First-principles data

Calculations on the displacement of 3 H$_{2}$O from [Cu(H$_{2}$O)$_{6}$]²⁺(aq) by C$_{9}$H$_{6}$NO⁻(aq) to form [Cu(C$_{9}$H$_{6}$NO)(H$_{2}$O)$_{3}$]⁺(aq) (ligand, in any protonation state: 8-hydroxyquinolinate) with ωB97M-V/SMD//B3LYP-D4 with 12 explicit outer waters (remark: this method missed its lab check; the method's mean absolute error on like measurements is 2.5 log units) yield a log₁₀ K$_{bind}$ (25 °C) of 14.3 and a ΔG°_rxn(25 °C) of -81.4 kJ mol⁻¹.

Calculations on the one-electron reduction of aqueous [WO$_{2}$F$_{4}$]²⁻ to [WO$_{2}$F$_{4}$]³⁻ with r2SCAN-D4/SMD//B3LYP-D4 with 12 explicit outer waters (remark: the method's mean absolute error on like measurements is 0.30 V) yield a standard half-cell reduction potential versus SHE of -1.47 V.